Q: What does DFT-HSE06 give for the Al-W pair (Al_Hf–W_Hf) in monoclinic HfO2 (charge 0, spin 1/2, about C1 symmetry, nucleus: Hf with 7 O at 2.03 to 2.31 Å, 3.49 Å from the atom with the most spin) (remark: hardly checked against measurements for such a metal; the isotropic part lacks core polarization)?
A: The isotropic ¹⁷⁷Hf hyperfine coupling a is 6.24 MHz and the axial ¹⁷⁷Hf hyperfine coupling b (A∥ = a + 2b) is -0.19 MHz.